Computed values

crystal	symmetry	case	functional	result
Hg4SbTe3	P-43m	-	r2SCAN+rVV10	magnetic moment 0.0 μ_B/atom
K2RbAs	Fm-3m	temperature: 600, doping: 21	a relaxation time of 10 fs in r2SCAN with spin-orbit coupling	maximum n-type power factor at 600 K (τ = 10 fs) 4.5 μW/(cm K²); p-type PF_max (600 K, τ = 10 fs) 44.6 μW/(cm K²)
ZrHg3F6	R-3	-	rev-vdW-DF2	cell volume per atom 18 Å^3/atom
Al5ScMg3Si3N12	P1	-	r²SCAN	E_f -1.5 eV atom⁻¹
NbNaSiO5	Cc	-	r²SCAN	calculated Eg 3.8 eV
ZnGeAsP	I2_12_12_1	-	a calculation of effective masses (r2SCAN on HSE06's structure, without spin-orbit coupling)	effective hole mass mh* along the direction of smallest mass 0.34 m_e; mh* along the heaviest direction 0.40 m_e; VB1–VB2 splitting at the VBM 0.05 eV; minimum interband spacing to the next-higher band over near-edge electron states 0.05 eV; smallest energy separation to the next band among states near the valence band maximum 0.01 eV; direction-averaged effective mass of electrons or holes, whichever is heavier (r2SCAN) 0.36 m_e
Hg2MgCa	Fm-3m	-	phonons alone in PBEsol, at 300 K	electronic mean free path ℓ at T = 300 K 9.0 nm
Zn4NaP3	R-3m	-	rev-vdW-DF2	E_f -0.3 eV atom⁻¹
ordered GeSe0.5S0.5	Pmc2_1	-	HSE06	magnetic moment 0.0 μ_B/atom
Li3Be2I7	C2/m	-	r2SCAN+rVV10	cell volume per atom 31 Å^3/atom
Sr2ZnSi2O7	P-421m	-	r²SCAN	conduction-band density of states effective mass 0.45 m_e; smallest principal value of the conduction-band effective mass tensor 0.44 m_e; largest principal value of the conduction-band effective mass tensor 0.50 m_e; energy of the next band above the CBM at the same k-point, relative to the CBM 2.00 eV; hole density-of-states effective mass 2.80 m_e; effective hole mass mh* along the direction of smallest mass 1.93 m_e
ZnAu2Zr	Fm-3m	-	PBE	E_f -0.5 eV atom⁻¹
GaSr	Pm-3m	-	LDA	mass per unit volume 4.88 g/cm^3; DOS at the Fermi level 0.56 per eV per atom
Ac2GeCl2	P-3m1	-	r2SCAN+rVV10	cell volume per atom 31 Å^3/atom
RhTbSi3	I4mm	-	PBEsol, Reuss's bound at 300 K	Reuss-averaged bulk modulus at 300 K (PBEsol) 128 GPa
MgHo	Pm-3m	-	PBEsol	PBEsol temperature derivative of pressure at constant volume and 300 K 1.95 MPa/K; magnitude of the PBEsol isochoric thermal pressure coefficient γV at 300 K 1.95 MPa/K